polar orthorhombic (Pca21) Hf0.5Zr0.5O2 with Y on 6.25% of the cation sites and Ta on 6.25% of the cation sites, (001) film at +2% biaxial strain, one quasi-random Hf14Zr14Y2Ta2O64 cell, lowest unconstrained path found for polarization reversal in 32 formula units by LDA (remark: not checked against measurements; the path passes a structure below both polar states; its saddle is one of uniform reversal) → switching barrier 20.4 meV per formula unit